With DFT-r2SCAN, we obtain for a slab model of the (100) surface of Au$_{2}$Cu$_{8}$Si (≈13-Å-thick layer, indices in the ordered crystal's lattice basis) a WF of 4.62 eV.
With DFT-PBEsol, we obtain for CsLiSnCl$_{6}$ in P312, No. 149 a minimum optical phonon frequency ω$_{min}$ at the Γ point (imaginary modes negative) of 38.88 cm⁻¹, a one-third of the trace of the high-frequency dielectric tensor of 2.703, a zero-frequency electronic refractive index (directional average) of 1.644 and a n$_{e}$ − n$_{o}$ of -0.068.